Calculated properties

1. AlAgCo2(11-20) slab [No. 187], thickness t = 8.0 Å: PBEsol calculated VBM–CBM gap 0.00 eV